According to DFT-PBEsol, tetragonal SrCuO$_2$ has an electrical resistivity at 300 K of 10 micro-ohm cm.